DFT results

intermetallic Sc₅Ir₄Zn (P4/mmm); r²SCAN; mean Bader charge (Sc) 1.61 e; mean Bader charge (Ir) -1.73 e; mean Bader charge (Zn) -1.10 e